## dried amorphous SiO2, with strained, exposed Si and 1.4 free OH per nm², C atom (bonded to 3 H and C; one of 3 alike) of intact adsorbed NEt3, coverage 0.69 per nm²
PBEsol ΔSCF on r2SCAN+rVV10 geometries results
remark: its lab check passed, but had no case like this; one small patch, and a learned potential made the glass; the surface is metastable, as it has a lower form
binding energy E_b of the carbon 1s level with respect to the vacuum level of the surface without adsorbates (calibrated to one measured line): 290.77 eV

## clean Ru(0001) surface, C atom (in C6H7; bonded to 3 C, and to Ru of the surface) of reacted Pt(MeCp)Me3 (split into C2H6Pt (on Ru), C6H7 (on Ru) and CH3 (on Ru)), areal coverage of 0.99 per square nanometer
RPBE ΔSCF on r2SCAN+rVV10 geometries results
remark: its lab check passed, but had no case like this; other products may be lower
C 1s BE (vs. E_F, one-point calibration to experiment): 284.20 eV